When CuIn4Sc5 (P4/mmm) is calculated with r2SCAN, the electrons per atom (filled shells, In 5p) is 2.5 and the band centre from the Fermi level (filled shells, In 5p) is -2.56 eV.
When Sr2Pd (C2/m) is calculated with r2SCAN+rVV10, the plasma frequency is 2.56 eV, the rms Fermi velocity is 4.22 ×10⁵ m/s, the resistivity times mean free path is 34.6 ×10⁻¹⁶ Ω m², the lowest plasma frequency is 2.29 eV, the highest plasma frequency is 2.87 eV and the resistivity times mean free path along best axis is 28.8 ×10⁻¹⁶ Ω m².
When EuRhSi3 (I4mm) is calculated with r2SCAN, the elastic constant (C11) is 181 GPa, the elastic constant (C12) is 68.6 GPa, the elastic constant (C13) is 80.3 GPa, the elastic constant (C33) is 209 GPa, the elastic constant (C44) is 65.6 GPa and the elastic constant (C66) is 54.4 GPa.
When CoKSe3Ta (P2_1/m) is calculated with r2SCAN, the mean Bader basin volume (K) is 21.3 Å³, the mean Bader basin volume (Co) is 12.7 Å³, the mean Bader basin volume (Ta) is 13.6 Å³ and the mean Bader basin volume (Se) is 30.1 Å³.